{"formula": "VAl3", "sg": "I4/mmm", "case": "tI8 D0₂₂, shear loading on (001) toward [110], all other stresses relaxed", "xc": "r2SCAN", "remark": "run without spin, though a magnetic state lies lower at the highest stress; past the first instability in r2SCAN", "energy increase ΔE relative to the unsheared crystal at 21% shear strain [meV per atom]": 203.4, "energy increase ΔE relative to the unsheared crystal at 24.5% shear strain [meV per atom]": 261.5, "energy increase ΔE relative to the unsheared crystal at 28% shear strain [meV per atom]": 317.9}
{"formula": "Pd2Si", "sg": "P-62m", "case": "Fe2P-type, uniaxial tension along [2-1-10], other stress components relaxed", "xc": "r2SCAN", "deformation energy ΔE at 1% strain in tension [meV per atom]": 0.4, "deformation energy ΔE at 2.5% strain in tension [meV per atom]": 2.5, "deformation energy ΔE at 5% strain in tension [meV per atom]": 8.9, "deformation energy ΔE at 7.5% strain in tension [meV per atom]": 18.2, "deformation energy ΔE at 10% strain in tension [meV per atom]": 29.4, "deformation energy ΔE at 12.5% strain in tension [meV per atom]": 42.5}